| compound | symmetry | case | method | remark | highest phonon wavenumber at q = 0 (without LO–TO splitting) [cm⁻¹] |
|---|---|---|---|---|---|
| HfN2OTi | #107 | -1.6% biaxial strain in the (110) plane | r2SCAN | without LO-TO splitting | 852 |